compound  space group  system  lab value  theory  remark  result
Ag at the Σ9 (114)[1-10] symmetric tilt grain boundary in fcc Rh  -  most stable site, one solute atom per 1.23 nm²  -  r2SCAN  -  shortest Ag-Rh distance from the solute 2.74 angstrom; QTAIM charge of the Ag solute 0.10 e; Voronoi volume VV of solute Ag 16.0 Å³
the aqueous oxidation of the Si-Si bond of Si(SiH3)(OH)2-SiH3 (a cluster model of silicon) by H2O2  -  2 further explicit waters, etchant at 1 mol/L, multistep oxidation  -  ωB97M-V/C-PCM//B3LYP-D4  this method missed its lab check; in ωB97M-V/SMD it lies below a neighboring minimum, so is no barrier from that side  G(TS1) − ΣG(isolated reactants) at 25 °C (Si–O bond formation and 2 H transfers) 85.6 kJ/mol; ΔG‡(TS2, H transfer) measured from the separated reactants at 25 °C 78.2 kJ/mol
hydroxylated (0001) surface of α-quartz SiO₂ (geminal silanols, 9.7 OH/nm²)  -  ordered monolayer of the aminosilane C15H36N2Si (O-H* + R-SiMe2(NMe2) → O-SiMe2R* + HNMe2, R = 11-aminoundecyl), grafting density 3.25 molecules/nm², 2 per simulation cell  -  r2SCAN+rVV10 on rev-vdW-DF2 geometries  this kind of calculation missed its lab check; such changes were mostly too negative  work function change upon coating (vacuum level shift, no band bending) -0.93 eV
the reaction CH4* → CH3* + H* on Al/Co-terminated CoAl(110) precovered with 7.7 CH3 per nm²  -  0.91 nm² cell  -  rev-vdW-DF2  not checked against measurements; the program warned about an electronic state  reaction energy for separately adsorbed reactants and products 0.85 eV
clean C54-TiSi₂(001)  -  Mo atom (bonded to 5 Cl, and to 2 Si and 2 Ti of the surface) of intact adsorbed MoCl5, surface concentration Γ = 0.64 nm⁻²  -  PBEsol ΔSCF on r2SCAN+rVV10 geometries  not checked against measurements; the thin slab distorts; the surface is metastable, as it has a lower form; at best metastable, as a reacted form is lower; about the mean of a spin-split line; less sure for a transition metal in a compound  vacuum-referenced Mo 3d5/2 binding-energy shift from Mo bonded to 6 C in gas-phase molybdenum hexacarbonyl (using the adsorbate-free surface's work function) -2.87 eV
a-InGaZnO₄ cooled at a rate of 270 × 10¹² K/s  -  O atom (neighbours Ga at 1.83 Å (which has 5 O), Ga at 1.89 Å (5 O), In at 2.13 Å (5 O)), quenched sample #5, defects: none, rearranged to lower energy, broadening: 1 eV, energy calibration: measured ZnO peak  -  r2SCAN with half a core hole  not checked against measurements; a learned potential made the glass  X-ray absorption cross-section σ at O K-edge peak 1 of 2 1.16 Mb; O K-edge absorption cross section at the 2nd of 2 peaks 0.82 Mb
wurtzite GaN  P63mc  Ca on Ga's site next to Ge on Ga's site, charge +1, spin 1/2, about C1 symmetry, nucleus: N with 4 Ga at 1.92 to 1.96 Å, 2.88 Å from the atom with the most spin  -  HSE06  -  ¹⁴N Fermi contact hyperfine constant 4.12 MHz; ¹⁴N anisotropic hyperfine constant b (A∥ = a + 2b) 3.41 MHz; e²Qq/h (¹⁴N) 0.28 MHz; asymmetry of the EFG tensor 0.42; site spin magnetisation (Voronoi-cell integration) 0.060 electrons; s-orbital spin population in the atom's PAW sphere 0.002 electrons
hafnium zirconium oxide HfZrO₄  Pc, no. 7  rhodium-for-hafnium substitution (Rh_Hf), total magnetic moment 1 μB for q = -4 and 0 μB for q = -5, metastable configuration at q = -4  -  r2SCAN + one-dimensional multiphonon theory with HSE06 coupling  it has rearranged away from the named sites; one charge is never the lowest (negative U); the repulsion is overstated; such values missed their lab check badly, and real capture can be far faster  direct MPE electron capture cross section at room temperature (initial charge -4) 5.7e-22 cm²
elementary step Si₂H₆* → SiH₃SiH₂* + H* on the Si termination of TaSi₂(101̄2) at 6.5 nm⁻² I precoverage  -  A = 1.53 nm²  -  rev-vdW-DF2  this method missed its lab check on clean surfaces' barriers; the surface itself rearranges; the layer rearranges into a higher form than its reference, and a lower one may exist; the search may have missed a lower arrangement of the layer; any barrier to entering the layer is left out  transition-state energy relative to the gas-phase reactant 0.85 eV
clean Al(111) single-crystal surface  -  ordered monolayer of the thiol C10H5F17S (R-SH → RS* + ½ H2, R = 1H,1H,2H,2H-perfluorodecyl), grafting density 2.9 molecules/nm², 1 per simulation cell  -  rev-vdW-DF2  not checked against measurements  φ (uncoated substrate) 4.24 eV
hydroxylated m-HfO₂(001) at a bridging OH coverage of 7.6 nm⁻²  -  O atom (bonded to C, and to Hf of the surface) of intact adsorbed acetic acid, surface concentration Γ = 0.95 nm⁻²  -  r2SCAN ΔSCF on r2SCAN+rVV10 geometries  its lab check passed, but had no case like this; at best metastable, as a reacted form is lower  O 1s binding energy (referenced to the vacuum level of the adsorbate-free surface, calibrated to one measured line) 537.86 eV; O 1s core-level shift with respect to the substrate line 2.56 eV; initial-state part of BE(O 1s) − BE(substrate O 1s) 1.26 eV; O 1s XPS shift due to final-state effects, measured from the substrate's own peak 1.30 eV
amorphous 1:3:6 indium-gallium-zinc oxide  -  O atom (bonded to 1 In, 2 Ga and 1 Zn; 3.42 Å from the defect) at an O vacancy holding two H (charge +2; as one H on metal and a hydroxyl; the missing O was bonded to 3 In and 1 Zn; nearest metals In at 2.2 Å, In at 2.4 Å, Zn at 2.5 Å, In at 3.1 Å and In at 3.2 Å)  -  LAK on r2SCAN geometries  such values missed their lab check; a learned potential made the glass  oxygen-17 quadrupolar coupling C_Q -1.59 MHz
amorphous Al2O3 on amorphous InGaZnO4  -  Al atom (bonded to 4 O at 1.73 to 1.82 Å; 3.0 Å from the defect's centre; 5.4 Å into the amorphous Al2O3 from the interface) at In on Al's site (charge 0; 5.1 Å into the amorphous Al2O3 from the interface) in a stack  -  r2SCAN ΔSCF on HSE06 geometries  atoms' shifts narrowly missed their lab check; one small model of the interface; the frozen core made Al's shifts 12% off in test molecules  Al 2p chemical shift relative to the same atom in the absence of the defect 0.39 eV
the gas-phase ligand exchange MoOF4 + Al(N(CH3)2)3 → MoO(N(CH3)2)F3 + Al(N(CH3)2)2F  -  -  -  ωB97X-D3(BJ)  -  length of the newly formed Mo–N bond in the first product 1.87 angstrom; Mayer bond order (MBO) of the newly formed Mo–N bond in the first product 1.21; Mo Hirshfeld charge (first product) 0.99 e; length of the newly formed Al–F bond in the second product 1.66 angstrom; Al–F Mayer bond order in the second product (new bond) 1.05; q_Hirshfeld(Al) in product 2 0.64 e
Br-for-NH₂ exchanged AlN(101̄0) at 4.3 per nm², with one NH₂ on each top Al and one H on each top N before the exchange  -  reaction NH2(surface) + 1/2 Br2(g) → Br(surface) + 1/2 N2(g) + H2(g), cell area 0.93 nm²  -  rev-vdW-DF2//r2SCAN+rVV10  not checked against measurements  avg. reaction energy, zero to current coverage -0.41 eV
interstitially incorporated Sr in amorphous Ta₂O₅  -  charge state +2, averaged over cells  -  PBEsol on r2SCAN geometries  not checked against measurements; a learned potential made the glass; a lower path may be missing  migration barrier over 10 Å from the lowest-energy site 2.63 eV
a shorted capacitor of polar (Pca21) ZrO2 (001) between Mo(110) electrodes  -  8 cation planes thick, bcc Mo strained to fit the film, abrupt single-domain model, polarization counted from cubic fluorite, with 1/2 O added and 1/2 H added for each outermost cation at its top interface, polarized toward the top interface  -  TASK on r2SCAN+rVV10 geometries  not checked against measurements  ΔΦBn (top interface, vs. stoichiometric interface) -0.06 eV
Ru(chd)(CO)3 adsorbed on Ru(10-15) precovered with 5.9 CO per nm²  -  1.69 nm² cell, chd: 1,3-cyclohexadiene  -  r2SCAN+rVV10//rev-vdW-DF2  the same calculation in rev-vdW-DF2 missed its lab check on clean surfaces; an adsorbed state may be short-lived; it may split as it lands; it binds differently on the clean surface  adsorption energy difference from the bare surface (positive if weaker) 0.65 eV
(111)-oriented silicon in which every top surface atom carries one H atom  -  etch step I2(g) → I (on a further Si) + I (on a further Si), with the surface's Si-Si parted, and Si-H formed (the first reaction of I2 near the Si-Si back bond of (*Si)3SiI), in-plane cell area of 1.15 nm²  -  r2SCAN+rVV10  not checked against measurements  reactant adsorption energy (negative if bound) -0.36 eV; reaction energy ΔEr (product relative to isolated reactants) 0.34 eV
O vacancy with added 2 F near the interface of SiO2 on the polar faces of 4H-SiC  -  in a-SiO₂ 3.1 Å from interface 1, the Si-face 4H-SiC(0001)/a-SiO₂ interface  -  r2SCAN  one site in one model; its depth differs with its charge; not checked against measurements  binding energy (positive if bound) relative to 2 separate atoms of interstitial F 3.2 Å into the amorphous SiO2 (Fermi level at the VBM of 4H-SiC) 9.06 eV; binding energy (positive if bound) relative to 2 separate atoms of interstitial F 3.2 Å into the amorphous SiO2 (Fermi level at mid-gap of 4H-SiC) 6.78 eV; binding energy (positive if bound) relative to 2 separate atoms of interstitial F 3.2 Å into the amorphous SiO2 (Fermi level at the CBM of 4H-SiC) 4.17 eV
O vacancy with added H and F near the interface of monoclinic HfO2(001) on amorphous SiO2  -  0.2 Å from interface 1 in m-HfO₂  -  HSE06  one site in one model; shallow levels aren't counted; includes a wider rearrangement of the stack  most stable charge state for EF at the valence band maximum of monoclinic HfO₂ 2 e; stable charge with the Fermi level at the CBM of monoclinic HfO₂ -2 e
one Br atom on free-standing graphene with a four-atom hole (one C and its three neighbours) whose 6 rim atoms each carry one H  -  -  -  transition-state theory on rev-vdW-DF2 on r2SCAN+rVV10 geometries  not checked against measurements; the atom probably desorbs more easily than it passes; rough, by a factor of ten or more; no tunnelling  base-10 logarithm of the through-sheet barrier-crossing rate in s⁻¹ (from the landing position, 25 °C) -22.9; base-10 logarithm of the through-sheet barrier-crossing rate in s⁻¹ (from the landing position, 400 °C) -3.9
nickel silicide NiSi  Pnma, no. 62  (100) surface, MnP-type, b < a < c convention, 15.3 Å slab, 1×1-relaxed, 0.73 Å spacing between the planes at the cut, Si outermost on both faces  NiSi (Pnma): work function 4.84 eV (approximate value)  r2SCAN  may depend on the slab's thickness  WF 4.93 eV
Ti₃SiC₂  P6₃/mmc, no. 194  migration of the molybdenum interstitial  -  RPBE on r2SCAN geometries  not checked against measurements  barrier to migration parallel to the (001) plane 0.56 eV; transition-state solution energy of Mo, highest saddle, vs. elemental bulk Mo 2.67 eV
O-site C near the a-SiO₂/a-InGaZnO₄ interface  -  1.2 Å deep in a-SiO₂, measured from interface 1  -  TASK  one site in one model; one charge is only metastable; a nearby site is lower; a lower state of another sort isn't counted; includes a wider rearrangement of the stack; an unsure charge correction; the same calculation in HSE06 missed its lab check  thermodynamic transition level ε(+4/+3) relative to the valence band maximum of amorphous InGaZnO₄ 3.71 eV
Si dangling bond with N, N, O back bonds plus an extra NH₂, near the interface of Si₂N₂O and Si(001)  -  3.4 Å deep in a-Si₂N₂O, measured from interface 2  -  r2SCAN  one site in one model; the site was built around H, so may be tight; a lower structure may be missing; the passivant also bonds to other atoms; not checked against measurements  E_bind (>0 = bound) relative to free NH₂•, charge 0 before and after 3.48 eV; Eb (positive = bound) vs. free NH₂ radical, EF = E_VBM of Si 2.13 eV; E_bind (gas-phase NH₂ radical reference, >0 = bound), EF at midgap of Si 2.51 eV; energy released on binding a free NH₂ radical, Fermi level at the conduction band minimum of Si 2.89 eV
amorphous indium zinc oxide with an atomic In:Zn ratio of 1:5  -  O atom (neighbours Zn at 1.95 Å (which has 4 O), Zn at 2.02 Å (4 O), Zn at 2.03 Å (4 O), Zn at 2.34 Å (3 O); 2.5 Å from the defect) at an O vacancy holding one H (charge -1; as H on metal; the missing O was bonded to 1 In and 3 Zn; nearest metals Zn at 1.7 Å, Zn at 1.9 Å, In at 2.1 Å, Zn at 2.6 Å and Zn at 2.9 Å)  -  r2SCAN  such values missed their lab check; a learned potential made the glass; it may ionize in a larger cell; metals trap two of the electrons, and in HSE06 such forms are almost never as stable as charge +1  oxygen-17 quadrupolar coupling C_Q 4.82 MHz; asymmetry ηQ of the quadrupole coupling tensor 0.36
I/Ge(100), coverage 1.6 I nm⁻², adsorbed on the clean p(2×2) buckled-dimer reconstruction  -  reaction HI(g) → I(surface) + 1/2 H2(g), cell area 1.28 nm²  -  HSE06//r2SCAN+rVV10  r2SCAN+rVV10 missed its lab check on metals  avg. reaction energy, zero to current coverage -1.40 eV
gaseous Y(MeCp)  -  name: (methylcyclopentadienyl)yttrium  -  binary-encounter-Bethe (BEB) theory on G0W0 levels//ωB97X-D3(BJ)  not checked against measurements; a ground state's spin is unsure  ionization rate constant Kiz for Maxwellian electrons at Te = 2 eV 5.8e-15 m³/s; ionization rate constant Kiz for Maxwellian electrons at Te = 3 eV 2.1e-14 m³/s; ionization rate constant Kiz for Maxwellian electrons at Te = 5 eV 6.9e-14 m³/s; ionization rate constant Kiz for Maxwellian electrons at Te = 10 eV 2.2e-13 m³/s
first transition state in the aqueous cleavage of the Si-N bond of Si(CH3)2(NH2)-NHSiH3 (a cluster model of SiCN) by HF with HCl  -  3 further explicit waters, etchant at 1 mol/L, its parts already together, associative path; at this point: Si-F forms and 3 H transfers  -  ωB97M-V/SMD//B3LYP-D4  -  Wiberg index of the scissile Si–N bond to the leaving group 0.80; net atomic charge of the silicon centre from intrinsic atomic orbitals 1.59 e; charge of the departing N atom in the intrinsic atomic orbital basis -1.15 e; Wiberg bond index (WBI) for the incipient Si–F bond 0.14
the aqueous cleavage of the Si-O bond of SiF3-OSi(OH)3 (a cluster model of SiO2) by acid hydrolysis with H3O⁺  -  4 further explicit waters, etchant at 1 mol/L, associative path  -  ωB97M-V/SMD//B3LYP-D4  this method missed its lab check; in ωB97M-V/SMD it lies below a neighboring minimum, so is no barrier from that side; probably too high, as the hydronium must stay beside the bond  ΔG‡(TS2, H transfer) measured from the separated reactants at 25 °C 35.8 kJ/mol
H₃PO₄-assisted hydrolysis of the Si-O bond of Si(CH₂OH)(OH)₂-OSiH₃ in water (cluster model of a low-k film or silane monolayer)  -  associative alternative to the lowest reaction path identified, at 1 M etchant with 3 more explicit waters  -  ωB97M-V/SMD//B3LYP-D4  this method missed its lab check; a structure keeps a stray imaginary mode  Gibbs free energy barrier at 25 °C (largest rise from the reactants or any preceding minimum) 78.0 kJ/mol